Computed values

LiYPtSn [F-43m] | the RPA on the volume (on r²SCAN's orbitals) | equilibrium volume V0 within the random phase approximation (RPA) 18.46 Å^3/atom
ZrPd2 [I4/mmm] | the RPA on the volume (on r²SCAN's orbitals) | equilibrium volume V0 within the random phase approximation (RPA) 16.90 Å^3/atom